Computed values

PBEsol predicts that the band of the bend of SiH bonded to Ge and two Si (mixed with the bend of SiH bonded to three Si; 2 modes per cell) at the reacting site after the step Cl* + H* → HCl(g) (at two bonded surface atoms (Si-Cl and Ge-H)) on otherwise H-passivated (110) surface of Si (cell area 1.3 nm²) (remark: the product may have lower forms) has an intensity-weighted mean harmonic frequency of 578 cm-1.

RPBE at r2SCAN's lattice gives a defect pair of an interstitial Cu atom and C incorporated on the Si sublattice in α-quartz SiO2 (charge +2, C1 symmetry, local vibrational mode: the 2nd highest of 2) (remark: its lab check passed, but had no case like this) a harmonic vibrational wavenumber of 1403 cm-1.